We ran DFT-r2SCAN on hexagonal MoCrRh$_6$ (P$\bar{6}$m2) and found that its cell volume per atom is 13.8 Å³/atom. When SrPb(SeO4)2 (I-4) is calculated with DFT-r2SCAN, the cell volume per atom is 14.1 Å³/atom.